Calculated properties

Formula & Symmetry & System & experiment & Theory & Remark & Result \\
\hline
Ca2SrSn2O7 & I4/mmm & - & - & MACE-MPA-0 (machine-learned potential) & without LO-TO splitting & highest optical phonon frequency at Γ 696 cm^-1 \\
MgRh2B2 & I4/mmm & - & - & r2SCAN & - & mass per unit volume 7.208 g/cm3; average distance from each atom to its closest neighbor 2.173 Å; lattice constant a 3.783 Å; cell length c 8.106 Å; Rh-site bond length averaged over the 4 nearest neighbours 2.187 Å \\
SrBi2O4 & R-3m & uniaxial strain ε = +3% along [11-20] & unstrained SrBi2O4 (C2/m): density = 7.392 g/cm³ (from XRD lattice parameters) & rVV10 & - & cell length c 29.47 Å; mass per unit volume 6.815 g/cm3; average distance from each atom to its closest neighbor 2.199 Å; shortest center-to-vertex distance in the Sr coordination polyhedron 2.556 Å; longest Sr–neighbour distance in the first coordination sphere 2.599 Å; strain averaged over the two transverse directions -1.318 % \\
CuFeI4 & I-4 & - & - & PBEsol & not the ground state; without LO-TO splitting & highest optical phonon frequency at Γ 228 cm^-1 \\
Sr4SbTe2Cl & I4/mmm & +2.4% biaxial strain in the (100) plane, other dimensions held & - & PBEsol & doubtful & ε_∞ (isotropic average) 6.336; directionally averaged long-wavelength refractive index 2.517 \\
Bi2RuAlO6 & R-3 & - & - & TM & - & formation energy per atom -1.64 eV per atom \\
Cu3ZnO4 & P-43m & - & - & HSE06 & - & density of states N(E) averaged over approximately E_F ± 0.4 eV 0.515 states/eV per atom; highest Gamma-point phonon wavenumber of the calculated cell 542.5 cm^-1 \\
Ta5W & Cmmm & - & - & r2SCAN & - & lattice constant a 4.635 Å; lattice constant b 13.99 Å; cell length c 3.265 Å; mass per unit volume 17.08 g/cm3; average distance from each atom to its closest neighbor 2.811 Å \\
Cd2Gd2NiPtGe4 & C222 & - & - & PBEsol & - & magnetic moment per atom 1.39 μ_B/atom \\
NbCo2Cu & Fm-3m & (001) biaxial strain, ε = +1.5% & - & AM05 & - & mean atomic volume 12.1 Å³/atom \\
In5GaAs2Sb4 & C2 & (001) biaxial strain, ε = +3% & - & PET-OMAD-S (machine-learned potential) & - & wavenumber of the lowest-lying optical phonon at the Brillouin zone centre (negative if imaginary) 38.91 cm^-1 \\
Mg3Sn3S4Se2 & P3m1 & - & - & PBEsol & without LO-TO splitting & highest optical phonon frequency at Γ 329 cm^-1 \\
NbWPd2 & Pmmm & - & - & r2SCAN & - & electron-phonon coupling strength λ 0.388; electron MFP at 300 K 7.821 nm \\
CaLa2SnO6 & R3 & - & - & DD-r2SCANH & - & computed smallest direct gap 6.919 eV \\
CdI2-type SiS2 & P-3m1 & +1% uniaxial strain along [11-20] & - & r2SCAN+D3(BJ) & - & energy difference ΔE with respect to the unstrained lattice 1.130 meV/atom; σ_uniaxial (tensile > 0) 1.976 GPa \\
GaB3Sb2As2 & Cm & - & - & HSE06 & - & computed E_g 0.36 eV \\
In2Ga2N3As & Pm & - & - & PBEsol & - & longitudinal wave velocity of the polycrystalline aggregate 5.255 km s⁻¹; speed of sound (shear waves, polycrystal) 2.675 km s⁻¹; θ_D^el 356.0 K \\
Ga7P3As3Sb & R3m & - & - & r2SCAN & - & lattice constant a 3.988 Å; cell length c 68.49 Å; mass per unit volume 4.898 g/cm3; average distance from each atom to its closest neighbor 2.411 Å; shortest center-to-vertex distance in the Ga coordination polyhedron 2.348 Å; longest Ga–neighbour distance in the first coordination sphere 2.635 Å \\
SnZnSe2 & P63mc & in the unit cell of SnZnS2 & - & rVV10 & - & wavenumber of the lowest-lying optical phonon at the Brillouin zone centre (negative if imaginary) 17.47 cm^-1 \\
NiCdGa & Amm2 & - & - & r2SCAN & - & computed E_g 0.00 eV \\
BaPbIn2N2 & Imma & - & - & PET-OMAD-S (machine-learned potential) & - & formation energy per atom 0.03 eV per atom \\
ZnGeTeO6 & P312 & - & - & PBEsol & - & θ_D^el 472.4 K \\
Sc2BiS4 & C2/m & - & - & r2SCAN+SOC & - & mean atomic volume 24.5 Å³/atom \\
K2GaCoO4 & Pm & - & - & r2SCAN+rVV10 & doubtful: it includes the strain energy of another functional's geometry & formation energy per atom -1.62 eV per atom \\